Computed values

crystal  symmetry  functional  DOS at the Fermi level [per eV per atom]
Cs$_{8}$At$_{3}$Cl$_{4}$  C2/m  r²SCAN+rVV10  0.054
Cr$_{2}$NiRh$_{6}$  C2/m  r²SCAN  0.93
Ni$_{14}$IrPt  Amm2  r²SCAN  1.05
NpCoGe$_{2}$  Cmcm  r²SCAN  0.57
Y4Pt3Cu  Pmm2  r²SCAN  0.64
AgP$_{2}$Se$_{6}$  C2/c  r²SCAN+rVV10  0.39
ordered NiIn$_{0.5}$Al$_{0.5}$  P4/mmm  r²SCAN  0.43
Fe$_{3}$Sn  Pmmn  r²SCAN  0.49